DFT results

B_Se point defect in suspended monolayer 2H-WSe2 | rev-vdW-DF2 | lowest-energy charge state for a mid-gap Fermi level: -1 e
interstitial sulfur within the layer of free-standing single-layer 2H-MoS2 | rev-vdW-DF2 | lowest-energy charge state for a mid-gap Fermi level: 0.00 e
H_Se point defect in suspended monolayer 2H-MoSe2 | rev-vdW-DF2 | lowest-energy charge state for a mid-gap Fermi level: 0.00 e
in-layer S_int in 2H-WS2 (free-standing monolayer, ε_xx = ε_yy = +2%) | rev-vdW-DF2 | lowest-energy charge state for a mid-gap Fermi level: 0.00 e
an adatom of Bi on free-standing monolayer h-BN | hybrid DFT (HSE06) | lowest-energy charge state for a mid-gap Fermi level: 0.00 e | most positive thermodynamically stable charge: 1 e | lowest stable charge state: -1 e
an adatom of Mo on free-standing monolayer phosphorene | hybrid DFT (HSE06) (remark: a charge is only barely stable) | lowest-energy charge state for a mid-gap Fermi level: 0.00 e | most positive thermodynamically stable charge: 1 e | lowest stable charge state: -1 e
substitutional P on the S site in freestanding 1T-HfS2 monolayer | r²SCAN+rVV10 | lowest-energy charge state for a mid-gap Fermi level: -1 e
Al_ad on free-standing ML InSe | dielectric-dependent range-separated hybrid r²SCAN (remark: a charge is only barely stable) | lowest-energy charge state for a mid-gap Fermi level: 1 e | most positive thermodynamically stable charge: 2 e | lowest stable charge state: -1 e
Te adsorbed on free-standing single-layer 2H-MoTe2 | rev-vdW-DF2 | lowest-energy charge state for a mid-gap Fermi level: 0.00 e
an adatom of Ti on free-standing monolayer PdS2 (pentagonal) | r²SCAN+rVV10 | lowest-energy charge state for a mid-gap Fermi level: 0.00 e